WSTe, sheet, two layers, turned 180°, S over a hollow
functional: r²SCAN
remark: doubtful
electron affinity χ: 3.08 eV

Pb3CdSe4 (space group R-3m, No. 166)
functional: PET-OMat-S (machine-learned potential)
average volume per atom: 28.3 Å³/atom